Calculated properties

Calculations on dhcp elemental magnesium (space group P6_3/mmc) (initial symmetry P63/mmc) with EAM (force field) yield an elastic stiffness c44 of 14.37 GPa, a Poisson's ratio from the Hill-averaged bulk and shear moduli of 0.287, a polycrystalline longitudinal sound velocity of 5.915 km/s, a transverse sound velocity vt of the polycrystalline aggregate of 3.234 km/s and a Debye temperature from elastic constants of 379.1 K. Experimentally, Mg (hcp, P63/mmc) has a Poisson's ratio of 0.29 (polycrystal) and a Debye temperature of 405 K (calorimetric, low-temperature limit (0 K)). Experimentally, Mg (phase not stated) has a longitudinal speed of sound of 5.77 km/s (polycrystal, drawn and annealed) and a transverse speed of sound of 3.05 km/s (polycrystal, drawn and annealed). Calculations on AlVAs2I2 (space group Amm2) (-3% uniaxial strain along [100]) with PBE+D3(BJ) yield an atomic volume of 24 Å³/atom. Calculations on TiZr4O10 (space group Immm) with PBEsol yield an atomic volume of 10 Å³/atom. With PET-OMat-S+D3(BJ) (machine-learned potential), we obtain for GaInN2 (space group P3m1) ([0001]–[1-100] shear strain: +1.2%) an E_strain of 0.379 meV atom⁻¹ and a shear stress σs of 0.759 GPa.